Computed values

- Sn4Ge9C3 [P3m1, trigonal]: PBEsol mean density of states in a window of roughly ±0.4 eV centred on E_F 0.173 states/eV per atom
- Nb2TiVS8 [Cm]: LDA mean density of states in a window of roughly ±0.4 eV centred on E_F 0.498 states/eV per atom, largest local magnetic moment (spin contribution) 0.001 Bohr magnetons